Computed values

Ca3Pd2As4 (C2/m)
functional: r²SCAN
mean Bader charge (Ca): 1.45 e
mean Bader charge (Pd): -0.68 e
mean Bader charge (As): -0.74 e

Ba4PtTi2O10 (Cmce)
functional: r2SCAN shifted to the HSE06 gap
onset of direct absorption at 1 per μm: 3.89 eV
theoretical onset above band gap: 0.19 eV
onset of direct absorption at 10 per μm: 4.80 eV
direct absorption at 589 nm: 0.00 per μm
efficiency of an ideal solar cell 0.5 μm thick by direct absorption: 0.2 %